At the r2SCAN level, a (101) slab of Sc2Te (scandium telluride) (Pnma, no. 62) (terminated by Sc over Sc, Te, Sc, Te and Sc) shows a vacuum work function of 3.01 eV.
According to r2SCAN with HSE06 band edges, Zr on the La site in La3Ga5SnO14 (lanthanum gallium tin oxide) (P321, no. 150) (defect formation energy minimized over growth conditions) (remark: By its imaginary polar vibration the perfect crystal would distort at 0 K, and these numbers are for the undistorted form) has a formation energy at the VBM for charge state +2 of -2.53 eV, a formation energy at the VBM for charge state +1 of -1.68 eV and a formation energy at the VBM for charge state -1 of 6.83 eV.
According to r2SCAN with HSE06 band edges, Mg on the Sc site in KSc2F7 (potassium scandium fluoride) (Cmmm, no. 65) (remark: further charges may be stable) has a zero-phonon line for electron capture in charge state 0 of 5.24 eV, a relaxation energy for electron capture in charge state 0 of 2.61 eV, a mean phonon energy of the q → q − 1 electron-capture transition with q = 0 of 62 meV, a lower limit on the Huang–Rhys factor for electron capture by a center of charge 0 of 42.2, a configuration-coordinate crossing-point barrier for electron capture by the 0 charge state of 0.66 eV and a luminescence peak if a centre of charge 0 captures an electron radiatively of 2.63 eV.
At the HSE06 level, a Si-on-N antisite complexed with Hf on the Si site in β-Si3N4 (P6_3/m, no. 176) (remark: Hf_Si–Si_N(+4) may not be converged) shows a total magnetization for charge state q = +4 of 1 μ_B.
At the r2SCAN+rVV10 with HSE06 band edges level, In on Al's site in In2AlSb3 (I-4m2) (in the growth that favours it most) shows a defect formation energy at mid-gap of -0.04 eV.
According to r2SCAN, a (10-11) slab of Ba10Al3Ge7 (barium aluminum germanide) (P6_3/mcm, no. 193) (terminated by Ba over AlGe and Ba) has a direction-averaged surface stress (tensile positive) of 0.2 N/m.
At the r2SCAN with HSE06 band edges level, a vacancy on the As sublattice in Ga27As26N (P1, no. 1) (1a site at x = 0.87, y = 0.5, z = 0.22, growth conditions giving the lowest defect formation energy) shows a defect formation energy at mid-gap of 2.50 eV.
At the r2SCAN level, a neutral vacancy on the Y sublattice in YCu2O4 (yttrium copper oxide) (I4_1/a, no. 88) (Y-rich) shows a formation energy E_f of 12.03 eV.